compound & symmetry & method & result \\
\hline
Y$_3$Fe$_6$Al$_2$ & No. 229 & r2SCAN meta-GGA & states at the Fermi level 0.64 per eV per atom \\
Pb$_2$CuPuS$_5$ & No. 36 & r2SCAN meta-GGA & states at Fermi level with spin-orbit coupling 0.37 per eV per atom \\